DFT results

1. atomic oxygen on the Mo(110) surface following a 30 L O2 exposure at 450 K: the mean of r2SCAN and BEEF-vdW adsorption energy of the last-adsorbed oxygen atoms -3.62 eV, mean adsorption energy of oxygen -3.93 eV
2. O adlayer formed by exposing a monolayer of Mo on W(110) to 3 langmuir of O2 at 350 K: r2SCAN (VASP) adsorption energy of the last-adsorbed oxygen atoms -4.48 eV, mean adsorption energy of oxygen -4.41 eV